crystal, system, functional, remark, nuclear quadrupole coupling constant C_Q of ¹⁷O [MHz]
amorphous In-Ga-Zn oxide (In:Ga:Zn = 1:1:4), "O atom (bonded to 2 In and 2 Zn; 2.88 Å from the defect) at an O vacancy holding one H (charge -1; as H on metal; the missing O was bonded to 1 Ga and 2 Zn; nearest metals Ga at 1.6 Å, Zn at 1.7 Å, Zn at 2.3 Å, Zn at 3.1 Å and Zn at 3.2 Å)", HSE06 on r2SCAN geometries, "such values missed their lab check; a learned potential made the glass; metals trap two of the electrons, and in HSE06 such forms are almost never as stable as charge +1", 1.28
a-GaZnO (Ga:Zn = 1:2), "O atom (bonded to 1 Ga and 2 Zn; 3.10 Å from the defect) at an O vacancy (charge 0; the missing O was bonded to 1 Ga and 3 Zn; nearest metals Zn at 1.4 Å, Ga at 1.7 Å, Zn at 1.9 Å, Zn at 2.4 Å and Zn at 3.4 Å)", HSE06 on r2SCAN geometries, such values missed their lab check; a learned potential made the glass, 4.71